compound & symmetry & case & method & result & experiment \\
\hline
Th$_{2}$COF$_{2}$ & No. 160 & - & the Bethe-Salpeter equation (on r²SCAN's bands) & lowest singlet exciton binding energy from the Bethe–Salpeter equation 0.541 eV; E(first bright exciton) − E(S$_{1}$) 0.000 meV; total oscillator strength of the lowest bright exciton 1.02 per nm³; oscillator strength of the first bright exciton along its strongest polarization direction 1.5 per nm³; exciton singlet–triplet splitting 89.3 meV & - \\
Ca$_{2}$CdUO$_{6}$ & No. 14 & - & r²SCAN & volume per atom 14 Å^3/atom & - \\
cubic KBH$_{4}$ & No. 216 & - & r²SCAN+rVV10 & calculated density 1.27 g cm⁻³; E$_{hull}$ (compound itself excluded from the hull) 7 meV per atom; cohesive energy (E$_{coh}$) 3.22 eV per atom & density 1.178 g/cm³ (cubic) \\
KTl$_{2}$AlF$_{6}$ & No. 225 & - & r²SCAN & volume per atom 16 Å^3/atom & - \\
AuSb$_{8}$ & No. 164 & - & GGA-PBEsol & magnetic moment per atom 0.0 Bohr magnetons per atom & - \\
AcBiO$_{2}$Se & No. 38 & - & r²SCAN & ε$_{inf}$ 6.42; lowest Γ-point optical vibrational wavenumber 18 1/cm; highest Γ-point phonon frequency including LO–TO splitting 562 1/cm; average frequency ω$_{avg}$ of the polar lattice vibrations 88 1/cm & - \\
orthorhombic RbMo2SbO8 & No. 54 & - & r²SCAN+rVV10 & volume per atom 16 Å^3/atom & - \\
PbTeO3 & P41 & - & HSE & theoretical electronic band gap 3.7 eV & - \\
Sr$_{2}$SnGeO$_{6}$ & No. 87 & - & r²SCAN & m$_{e}$* 0.30 m0 & - \\
Fe$_{3}$GeTe$_{2}$ & No. 194 & - & GGA-PBE & formation energy from the elements -0.1 eV per atom & - \\
CoMoN$_{2}$ & No. 194 & no spin & r²SCAN & formation energy from the elements -0.2 eV per atom & - \\
GaPSeS3 & P1 & - & r²SCAN+rVV10 & heavier-carrier mean m* 0.86 m0; mean effective mass ratio max(m$_{e}$*, m$_{h}$*)/min(m$_{e}$*, m$_{h}$*) 1.01 & - \\
Cs$_{3}$AsO$_{4}$ & No. 160 & - & HSE & theoretical direct band gap 5.11 eV & - \\
LiH & No. 187 & - & r²SCAN & formation energy from the elements -0.3 eV per atom & LiH (Fm-3m): formation enthalpy -90.64 kJ/mol (298 K, 7Li isotope) \\
Rh$_{3}$H$_{8}$ & No. 139 & - & r²SCAN & calculated density 7.15 g cm⁻³; E$_{hull}$ (compound itself excluded from the hull) -31 meV per atom; cohesive energy (E$_{coh}$) 3.21 eV per atom; Fermi-level density of states 0.14 per eV per atom & - \\
CsCuMgTe$_{2}$ & No. 66 & element: Cu & r²SCAN+rVV10, harmonic & lowest zone-center optical phonon frequency from r2SCAN (imaginary modes shown as negative) 8 1/cm; frequency of the top phonon branch at Γ at the r2SCAN level, ignoring LO-TO splitting 315 1/cm; minimum r2SCAN phonon frequency at cell-doubling zone-boundary points (negative if imaginary) -15 1/cm; wavenumber of the largest imaginary mode at the r²SCAN level (written as negative, 0 if absent) -15 1/cm; highest lattice vibrational frequency from the r2SCAN meta-GGA 316 1/cm & - \\
RhSbAs & No. 14 & - & r²SCAN & calculated density 8.41 g cm⁻³; E$_{hull}$ (compound itself excluded from the hull) -24 meV per atom; cohesive energy (E$_{coh}$) 4.18 eV per atom & density 8.55 g/cm³ (arsenopyrite, 298 K) \\
BaY$_{2}$S$_{4}$ & No. 62 & - & r²SCAN & magnetic moment per atom 0.0 Bohr magnetons per atom & - \\
CaTl$_{2}$Pb & No. 123 & - & r²SCAN & magnetic moment per atom 0.0 Bohr magnetons per atom & - \\
BiMnCrTe$_{4}$ & No. 160 & - & r²SCAN+rVV10 & formation energy from the elements -0.4 eV per atom & - \\
LiTaOF$_{4}$ & No. 1 & - & r²SCAN & formation energy from the elements -3.4 eV per atom & - \\
Zr$_{3}$N$_{4}$ & No. 166 & - & r²SCAN+rVV10 & theoretical electronic band gap 1.4 eV & Zr3N4 (cubic Th3P4 type, I-43d): band gap 1.6 eV (direct; spectroscopy combined with theory, soft X-ray spectroscopy) \\
Y$_{3}$MgN & No. 221 & - & GGA-PBE & magnetic moment per atom 0.0 Bohr magnetons per atom & - \\
CsBa$_{2}$Ta$_{3}$O$_{10}$ & No. 123 & - & r²SCAN & ε$_{inf}$ 4.05; frequency of the lowest-lying optical mode 44 1/cm; highest Γ-point phonon frequency including LO–TO splitting 949 1/cm & - \\